Calculated properties

Crystal  Space group  Case  Method  Remark  Fermi-contact hyperfine coupling a for silicon-29 [MHz]  Axial spin-dipolar term b of the ²⁹Si A-tensor (A∥ = a_iso + 2b) [MHz]
4H-carborundum  -  F-on-C substitution next to the C vacancy (FC–VC), 4H polytype, charge +2, spin 1/2, on the quasi-cubic site of C and the quasi-cubic site of C, about C1 symmetry, nucleus: Si with 4 C at 1.88 to 1.89 Å, 6.26 Å from the atom with the most spin  HSE  the isotropic part lacks core polarization  -15.6  -2.32
beta-trisilicon tetranitride  -  C-on-N substitution next to the N vacancy (CN–VN), charge -1, spin 1/2, on the N site with 3 Si at a mean 1.73 Å and the N site with 3 Si at a mean 1.74 Å, about Cs symmetry, nucleus: Si with 3 N at 1.75 to 1.77 Å, with the most spin  PBEsol on HSE06 geometries  the isotropic part lacks core polarization  -797  -41.4
α-quartz silicon(IV) oxide  No. 154  O vacancy next to the O vacancy (VO–VO), charge +1, spin 1/2, about C1 symmetry, nucleus: Si with 4 O at 1.58 to 1.81 Å, part of the defect, 4.85 Å from the atom with the most spin  HSE  this charge is never the stable one; the isotropic part lacks core polarization  0.10  -0.17
diamond cubic elemental silicon  -  Sc interstitial (Scᵢ), charge +1, spin 1, about C3v symmetry, nucleus: Si with 4 Si at 2.35 to 2.48 Å and 1 Sc at 2.77 Å, 2.77 Å from the atom with the most spin, mean of 3 alike  r2SCAN on HSE06 geometries  the ground state is unsure; the isotropic part lacks core polarization  2.65  -1.77
disilicon dinitride oxide  No. 36  Al-on-Si substitution next to the N vacancy (AlSi–VN), charge -1, spin 1/2, about C1 symmetry, nucleus: Si with 1 O at 1.63 Å and 3 N at 1.70 to 1.73 Å, 2.95 Å from the atom with the most spin  r2SCAN on HSE06 geometries  the isotropic part lacks core polarization  -31.9  -2.20
zinc-blende Si₀.₅Ge₀.₅  -  Ge vacancy next to the Si vacancy (VGe–VSi), an ordered alloy, charge -3, spin 1/2, about C1 symmetry, nucleus: Si with 4 Ge at 2.41 to 2.45 Å, 5.69 Å from the atom with the most spin  PBEsol on HSE06 geometries  sensitive to the k-mesh; the isotropic part lacks core polarization  -23.7  -3.79